Simulation summary

## Hf2SiGeO8 [I-4m2]
PET-OMat-S (machine-learned potential) results
mean lattice thermal conductivity at 300 K: 10.31 W/(m K)
lattice thermal conductivity across the c axis at 300 K: 9.351 W/(m K)
lattice thermal conductivity along the c axis at 300 K: 12.24 W/(m K)
mean lattice thermal conductivity at 300 K with a single isotope of each element: 10.38 W/(m K)

## AlCu2Ta [Fm-3m]
r2SCAN meta-GGA results
lowest optical phonon at the zone centre (negative if imaginary): 149.2 cm⁻¹
electron-phonon coupling constant λ: 0.438
electrons' mean free path at 300 K: 5.706 nm